* N5Sc3Y2 (I4/mmm), (110) face, 4.7 Å film: DFT-r2SCAN (remark: doubtful: it includes the strain energy of another functional's geometry) surface energy 1.10 J/m²
* CoFe (P-6m2), (11-20) face, 8.7 Å film: DFT-PBEsol net moment 2.25 μB per atom
* Au2Cs3CuN6Zr3 (C222): DFT-PBEsol (remark: doubtful: the cell and its end members may not have kept one structure) energy of mixing from CsCuZrN2 and CsAuZrN2 in the P-4m2 structure -7.317 meV/atom
* AsGa2InP2 (P3m1), N replacing P (next to 4 Ga), 1 in 8: DFT (LDA) substitution energy 1.07 eV